Computed values

| Crystal | Symmetry | System | Method | Remark | Result |
|---|---|---|---|---|---|
| 1T-HfSe<sub>2</sub> | - | uniaxial [1-100] strain of +4.5%, laterally clamped | HSE06+D3 | doubtful: two programs disagree under rev-vdW-DF2 | energy relative to the unstrained cell 17.81 meV/atom |
| TiRhCu<sub>2</sub> | I4/mmm, no. 139 | +3% uniaxial deformation along [100] | MACE-MPA-0 (machine-learned potential) | - | energy relative to the unstrained cell 3.312 meV/atom; uniaxial stress, positive in tension 2.793 GPa |
| FeSi | Pm-3m | +1.5% biaxial strain in the (111) plane, other dimensions held | r²SCAN | - | energy relative to the unstrained cell 8.013 meV/atom; mean in-plane stress, positive in tension 8.130 GPa |
| SiN<sub>2</sub> | Pa-3, no. 205 | -1.2% (001) biaxial strain | SCAN+rVV10 | - | energy relative to the unstrained cell 6.798 meV/atom; mean in-plane stress, positive in tension -11.03 GPa |
| W<sub>6</sub>PtRh | P4/mmm, no. 123 | +1% uniaxial deformation along [001] | PET-OMat-S (machine-learned potential) | - | energy relative to the unstrained cell 0.499 meV/atom; uniaxial stress, positive in tension 1.076 GPa |
| FeAu<sub>2</sub>In | Pmmm, no. 47 | uniaxial [100] strain of +3%, laterally clamped | PET-OMat-S (machine-learned potential) | - | energy relative to the unstrained cell 7.155 meV/atom; uniaxial stress, positive in tension 4.130 GPa |
| BiSe<sub>2</sub> | C2/m, no. 12 | -2.4% uniaxial deformation along [010] | GFN1-xTB (tight binding) | - | energy relative to the unstrained cell 2.514 meV/atom; uniaxial stress, positive in tension -1.468 GPa |
| TlGaF<sub>6</sub> | R-3, no. 148 | -1.5% (0001) biaxial strain | PET-OMAD-S+D3(BJ) (machine-learned potential) | - | energy relative to the unstrained cell 0.758 meV/atom; mean in-plane stress, positive in tension -0.636 GPa |
| Al5BNP3As2 | Pm | +2% biaxial strain in the (100) plane | r²SCAN | - | energy relative to the unstrained cell 8.597 meV/atom; mean in-plane stress, positive in tension 3.820 GPa |
| Zr3HfO8 | Pmm2 | +3% shear strain between [100] and [010] | PET-OMat-S+D3(BJ) (machine-learned potential) | - | energy relative to the unstrained cell 5.247 meV/atom; shear stress 4.962 GPa |
| Zr<sub>2</sub>Si | I4/mcm, no. 140 | -1.2% uniaxial deformation along [110] | CHGNet 0.3.0 (machine-learned potential) | - | energy relative to the unstrained cell 0.919 meV/atom; uniaxial stress, positive in tension -1.193 GPa |
| NaCl-type LuBi | - | -1% uniaxial deformation along [001] | PET-OMAD-S (machine-learned potential) | - | energy relative to the unstrained cell 1.037 meV/atom; uniaxial stress, positive in tension -1.124 GPa |
| Ba<sub>2</sub>Ag<sub>4</sub>In<sub>3</sub>Ga | P-4m2, no. 115 | -1% uniaxial deformation along [110] | MACE-MPA-0 (machine-learned potential) | - | energy relative to the unstrained cell 0.195 meV/atom; uniaxial stress, positive in tension -0.229 GPa |
| PdPtNi<sub>4</sub>B<sub>2</sub> | Amm2, no. 38 | +0.8% (001) biaxial strain | PET-OMat-S (machine-learned potential) | - | energy relative to the unstrained cell 0.856 meV/atom; mean in-plane stress, positive in tension 1.664 GPa |
| Ge<sub>5</sub>Si<sub>7</sub>C<sub>4</sub> | Pm, no. 6 | uniaxial [001] strain of +2%, laterally clamped | MACE-MPA-0 (machine-learned potential) | - | energy relative to the unstrained cell 3.423 meV/atom; uniaxial stress, positive in tension 3.430 GPa |
| Sr<sub>2</sub>ZrPt<sub>3</sub>Sb<sub>4</sub> | P-4m2, no. 115 | +2.4% (001) biaxial strain | CHGNet 0.3.0 (machine-learned potential) | doubtful: it relaxed to a cell whose proportions differ from the given one's by over 8% | energy relative to the unstrained cell 4.905 meV/atom; mean in-plane stress, positive in tension 1.278 GPa |
| Mn<sub>2</sub>GeSe<sub>4</sub> | I-42m, no. 121 | -0.8% uniaxial deformation along [001] | MACE-MPA-0 (machine-learned potential) | - | energy relative to the unstrained cell 0.082 meV/atom; uniaxial stress, positive in tension -0.121 GPa |
| Ti<sub>2</sub>W<sub>2</sub>Co<sub>2</sub>NiPt | Cmmm, no. 65 | -0.5% (001) biaxial strain | SevenNet-0 (machine-learned potential) | - | energy relative to the unstrained cell 0.671 meV/atom; mean in-plane stress, positive in tension -1.614 GPa |
| CaAg6Ge2 | P4/mmm | -2% biaxial strain in the (001) plane | r²SCAN | doubtful | energy relative to the unstrained cell 4.213 meV/atom |
| Mo2N | I41/amd | +2.4% uniaxial strain along [110], other dimensions held | MACE-MPA-0 (machine-learned potential) | - | energy relative to the unstrained cell 9.165 meV/atom; uniaxial stress, positive in tension 9.616 GPa |
| BaAlAsPO<sub>8</sub> | P3m1, no. 156 | shear strain of +5.4% between the [1-100] and [0001] directions | PET-OMAD-S (machine-learned potential) | - | energy relative to the unstrained cell 3.248 meV/atom; shear stress 1.295 GPa |
| C<sub>3</sub>H<sub>5</sub>N<sub>3</sub>O<sub>8</sub> | Cmc2<sub>1</sub>, no. 36 | -1.5% (001) biaxial strain | r²SCAN+D3(BJ) | - | energy relative to the unstrained cell 0.581 meV/atom; mean in-plane stress, positive in tension -0.569 GPa |
| MoAs<sub>2</sub> | Cmc2<sub>1</sub>, no. 36 | +2% (001) biaxial strain | PET-OMat-S (machine-learned potential) | - | energy relative to the unstrained cell 10.74 meV/atom; mean in-plane stress, positive in tension 4.863 GPa |
| tungsten bronze K<sub>2</sub>LaNb<sub>5</sub>O<sub>15</sub> | - | -2.4% (001) biaxial strain | BEEF-vdW | - | energy relative to the unstrained cell 17.69 meV/atom; mean in-plane stress, positive in tension -8.489 GPa |